formula, case, theory, remark, C_Q (e²qQ/h) of ⁷¹Ga [MHz]
amorphous Ga-Zn oxide (Ga:Zn = 5:1), "Ga atom (bonded to 4 O; 3.85 Å from the defect) at an O vacancy holding one H (charge +1; as H on metal; the missing O was bonded to 2 Ga and 1 Zn; nearest metals Ga at 2.0 Å, Ga at 2.0 Å, Zn at 2.6 Å, Ga at 3.1 Å and Ga at 3.3 Å)", LAK on r2SCAN geometries, such values missed their lab check; a learned potential made the glass, 20.6